Simulation summary

| compound | symmetry | theory | remark | enthalpy of mixing ΔH_mix from the P4/mmm end members BaPbHf2O6 and BaPbZr2O6 [meV atom⁻¹] |
|---|---|---|---|---|
| BaPbHfZrO6 | Pmmm | MACE-MPA-0+D3(BJ) (machine-learned potential) | doubtful: the cell and its end members may not have kept one structure | 0.705 |